Calculated properties

optB86b-vdW gives calcite-type VBO3 in R-3c (spins alternating (0001) planes) (remark: doubtful: it includes the strain energy of another functional's geometry) an energy relative to the ferromagnetically initialized configuration of 116.9 meV per V atom. LDA gives VNbO4 (vanadium niobium oxide) in P2_1, monoclinic (no spin) (remark: doubtful: it includes the strain energy of another functional's geometry) an energy relative to the ferromagnetically initialized configuration of 109.9 meV per V atom. PBE+D3(BJ) gives NbWV2S8 (niobium tungsten vanadium sulfide) in P-6m2, hexagonal (no spin) an energy relative to the ferromagnetically initialized configuration of 34.62 meV per V atom. vdW-DF-C09 gives ordered VTa0.5Nb0.5O4 in Pm, monoclinic (no spin) (remark: doubtful: it includes the strain energy of another functional's geometry) an energy relative to the ferromagnetically initialized configuration of 294.6 meV per V atom.